DFT results

TM gives arsenic-site phosphorus (site 3 of 7) in GaIn$_6$As$_7$ (Cm, #8) (sublattice concentration 1/21) (remark: doubtful: it includes the strain energy of another functional's geometry) a substitution energy of 0.03 eV.
MACE-MPA-0 (machine-learned potential) gives Ba4ZnHgO6 (Cc) a formation energy of -2.10 eV per atom.
r2SCAN meta-GGA predicts that a neutral tin-on-germanium antisite (site 1 of 5) in SnGe$_5$Si$_8$ (R3m, #160) (supercell size: 42 atoms) has a density of states within about 0.4 eV of the Fermi level of 0.077 states/eV per atom.
vdW-DF3-opt2 predicts that Al$_3$Zr$_{12}$Hf (P4/mmm, #123) has a density of states within about 0.4 eV of the Fermi level of 1.102 states/eV per atom.
HSE06 hybrid DFT gives U$_2$N$_2$Te (101) (I4/mmm, #139) (11.0 Å thick film) an ionization energy of 2.94 eV.
GGA-PBEsol gives GaIn$_2$Sc$_6$Al$_3$N$_{12}$ (P-1, #2) a formation energy of -1.28 eV per atom.
MS1 gives Na substituting for Ca in a sheet of CaS2O6 (1 in 4) a net spin moment of the cell of 1 μB and a largest spin moment on one atom of 0.045 μB.
GGA-PBEsol gives ordered In$_{0.5}$Al$_{0.5}$Sb (P3m1, #156) a volume of 31.8 Å³ per atom.
HSE06 hybrid DFT predicts that Cs2PtNiH6 (P-3m1) has a theoretical band gap of 0.41 eV.
MACE-MPA-0+D3(BJ) (machine-learned potential) predicts that MgCs$_2$Br$_3$Cl (Immm, #71) has a bulk modulus of 19 GPa.
BEEF-vdW predicts that a neutral sulfur monovacancy (site 3 of 3) in NiZr$_4$S$_8$ (C2/m, #12) (supercell size: 26 atoms) has a density of states within about 0.4 eV of the Fermi level of 0.431 states/eV per atom.
optB88-vdW gives yttrium-site lanthanum in PtRh$_2$YB (P2/m, #10) (sublattice concentration 1/6) (remark: doubtful: it includes the strain energy of another functional's geometry) a substitution energy of 0.47 eV.